formula	symmetry	case	method	computed smallest direct gap [eV]
Ga3Al4PAs6	Cm, #8	+2% (100) biaxial strain	r²SCAN	1.327